Calculated properties

[ωB97M-V/SMD//B3LYP-D4 with 12 explicit outer waters and a learned potential's vibrations] aqueous conversion of [In(SO4)(OH)(H2O)4] (octahedral, singlet, ligand bound by 1 sulfuryl O) to [In(SO4)(OH)(H2O)5] (pentagonal bipyramidal, singlet, ligand bound by 1 sulfuryl O), balanced by liquid water; ligand, in any protonation state: sulfate (remark: not checked against measurements; unsure by about 10 kJ/mol): standard Gibbs energy change at 25 °C = 26.0 kJ mol⁻¹
[rev-vdW-DF2] SiH(CH₃)₃ adsorbed on Ir(111) with a precoverage of 7.8 CH₃ nm⁻², in-plane cell area 1.03 nm²: total net Bader charge summed over the adsorbate atoms = 0.00 e, adsorbate-induced work function change = 0.15 eV, highest adsorbate normal-mode frequency (harmonic approximation) = 3017 1/cm
[r²SCAN] amorphous InZnO_x (In/Zn = 2/1), O atom (bonded to 3 In and 1 Zn; to 2 In and 1 Zn without the defect; 2.97 Å from the defect) at an O vacancy holding one H (charge -1; as H on metal; the missing O was bonded to 3 In; nearest metals In at 1.5 Å, In at 2.1 Å, In at 2.4 Å, Zn at 2.4 Å and In at 3.6 Å) (remark: such values missed their lab check; a learned potential made the glass; it may ionize in a larger cell; metals trap two of the electrons, and in HSE06 such forms are almost never as stable as charge +1; includes a lasting rearrangement of the glass): C_Q(¹⁷O) = -1.52 MHz, quadrupolar asymmetry parameter η_Q = 0.55
[GGA-PBEsol] Ge(100)-2×1 saturated with one OH and one H per dimer (OH groups aligned on one side of the row), band of the torsion of OH bonded to Ge (one mode per cell) at the reacting site after the step O-H* + HfCl4 → O-HfCl3* + HCl, in-plane cell area of 1.3 nm² (remark: the product may have lower forms): harmonic normal-mode frequency = 520 1/cm
[optB88-vdW//rev-vdW-DF2] reaction of adsorbed H₂ with adsorbed Cl to give adsorbed HCl and adsorbed H on Rh(111) pre-covered with 4.0 Cl atoms per nm², in-plane cell area 1.01 nm² (remark: the same calculation in rev-vdW-DF2 missed its lab check on clean surfaces' barriers; a stray imaginary mode, so a lower structure may lie near; DFT didn't follow the whole path; the top lies below the separated reactants or products): reaction barrier referenced to the separately adsorbed reactants = 0.33 eV
[r²SCAN] low-density amorphous InGaZnO₄ (5.24 g/cm³), Ga atom (neighbours O at 1.87, 1.90, 1.92, 1.93 and 1.98 Å; nearest metal Ga at 2.70 Å; 4.94 Å from the defect) at an O vacancy (charge +1; the missing O was bonded to 1 In, 1 Ga and 1 Zn; nearest metals In at 2.3 Å, Zn at 2.6 Å, Zn at 2.8 Å, Ga at 2.9 Å and In at 3.1 Å) (remark: a learned potential made the glass; it may ionize in a larger cell; this form is never the stable one in HSE06): l = 0 component of the spin population in the atom's PAW augmentation sphere = 0.005 electrons, p-electron spin moment of the atom within its PAW sphere = 0.003 electrons, d contribution to the atomic spin moment inside the PAW sphere = 0.001 electrons
[PBE0-D3(BJ)//ωB97X-D3(BJ)] the gas-phase dissociative ionization e⁻ + SiCl(NHMe) → Si(NHMe) + Cl⁺ + 2 e⁻ (remark: not checked against measurements): thermodynamic threshold energy at 0 K = 17.43 eV
[LDA] Y–Ga co-doped polar o-phase Hf₀.₅Zr₀.₅O₂ (Pca2_1) with Y on 3.12% and Ga on 3.12% of cation sites, compensated by vacancies on 1.56% of O sites, no applied stress, random alloy modelled by one Hf₁₅Zr₁₅YGaO₆₃ SQS, single-domain, axis convention: 1 the longest axis, 3 parallel to P on the fluorite-referenced branch (remark: not checked against measurements): stiffness coefficient C11 = 378 GPa, stiffness coefficient C22 = 401 GPa, stiffness coefficient C33 = 394 GPa, stiffness coefficient C23 = 140 GPa, stiffness coefficient C13 = 129 GPa, stiffness coefficient C12 = 165 GPa
[HSE] N-doped amorphous In-Zn-O (one N_O, In:Zn = 1:1), in place of an O atom that had three In nearest neighbors at 2.08, 2.12 and 2.15 Å (remark: a learned potential made the glass; not checked against measurements, and a related check on crystals missed; a single hole may be bound too weakly; one site in one model; may include the glass's own relaxation; includes a lasting rearrangement of the glass): donor ionization energy (+/0) = 1.42 eV, (+/0) level relative to the valence band maximum = 0.52 eV
[HSE06 on r2SCAN geometries] amorphous In-Zn oxide (In:Zn = 1:3), O atom (bonded to 2 In and 2 Zn at 1.96 to 2.31 Å), defect-free, quenched sample 1 (remark: such values missed their lab check; a learned potential made the glass): C_Q(¹⁷O) = -1.60 MHz
[B3LYP-D4/C-PCM with no outer waters] aqueous species Au(C₂H₉N₂)(OH)⁺, linear, singlet, ligand bound by 1 amine N, protonated at amine N; ligand, in any protonation state: ethylenediamine: highest harmonic frequency = 3785 1/cm
[HSE06 on r2SCAN geometries] amorphous GaZnO_x (Ga/Zn = 1/5), O vacancy (charge +1; the missing O was bonded to 4 Zn; nearest metals Zn at 1.8 Å, Zn at 1.9 Å, Zn at 2.4 Å, Zn at 3.0 Å and Zn at 3.1 Å) (remark: not checked against measurements; a learned potential made the glass; this form is never the stable one in HSE06): rms width of the whole ESR spectrum from In, Ga and H hyperfine coupling = 0.3 mT, RMS field spread σ_B of the whole In, Ga and H EPR hyperfine pattern about its center of gravity (largest single-nucleus contribution excluded) = 0.3 mT, spin participation ratio (as a fraction of a cell of about 150 atoms) = 0.050
[r²SCAN] RuAl in Pm-3m, H trapped at a vacancy of Ru, H next to 1 Ru: minimum H-Ru distance = 1.65 Å, off-center displacement of H from the vacancy at the nearest ideal Ru site = 1.29 Å
[DD-PBE0 + transition-state theory with r2SCAN prefactors] an O vacancy in amorphous Ga-Zn oxide (Ga:Zn = 2:1) (remark: a learned potential made the glass; not checked against measurements): inter-sample standard deviation of the diffusivity activation energy, charge state +2, between 100 and 400 °C = 0.31 eV
[r²SCAN] an O vacancy holding one H in amorphous In-Sn oxide (In:Sn = 9:1), charge -1, with H bonded to Sn at 1.71 Å, Sn at 2.21 Å, and 2.52 Å from the nearest O (remark: a learned potential made the glass; this method's wavenumbers just missed their lab check): highest harmonic wavenumber of H = 1865 1/cm, q_Bader(H) = -0.39 e
[HSE] α-Al₂O₃, Hᵢ-F_O associate, charge +1, spin 1/2, about C1 symmetry, nucleus: Al with 5 O at 1.86 to 1.95 Å, 1 H at 1.93 Å and 1 F at 2.03 Å, 1.93 Å from the atom with the most spin (remark: this charge is never the stable one; the isotropic part lacks core polarization): isotropic component of the aluminum-27 hyperfine interaction = -20.6 MHz, axial part b of the aluminum-27 hyperfine interaction (A∥ = A_iso + 2b) = 3.90 MHz